Simulation summary

compound & symmetry & method & result \\
\hline
LaNPRu & P4/nmm & DFT-r2SCAN & La 5d contribution to N(E$_{F}$) in states per eV per La atom 0.39; La 4f contribution to N(E$_{F}$) in states per eV per La atom 0.082; Ru 4d contribution to N(E$_{F}$) in states per eV per Ru atom 0.41; P 3p contribution to N(E$_{F}$) in states per eV per P atom 0.078; N 2p contribution to N(E$_{F}$) in states per eV per N atom 0.10 \\
ScNiSi$_{2}$ (scandium nickel silicide) & Immm & DFT-r2SCAN & Sc 3d contribution to N(E$_{F}$) in states per eV per Sc atom 0.61; Ni 3d contribution to N(E$_{F}$) in states per eV per Ni atom 0.26; Si 3p contribution to N(E$_{F}$) in states per eV per Si atom 0.19 \\
Ir4SnSi3 & Pm & DFT-r2SCAN & Ir 5d contribution to N(E$_{F}$) in states per eV per Ir atom 0.56; Sn 5s contribution to N(E$_{F}$) in states per eV per Sn atom 0.072; Sn 5p contribution to N(E$_{F}$) in states per eV per Sn atom 0.35; Si 3p contribution to N(E$_{F}$) in states per eV per Si atom 0.26 \\
Mn$_{2}$Ni$_{3}$Si (manganese nickel silicide) & P6$_{3}$/mmc & DFT-r2SCAN & Mn 3d contribution to N(E$_{F}$) in states per eV per Mn atom 0.34; Ni 3d contribution to N(E$_{F}$) in states per eV per Ni atom 0.52; Si 3p contribution to N(E$_{F}$) in states per eV per Si atom 0.41 \\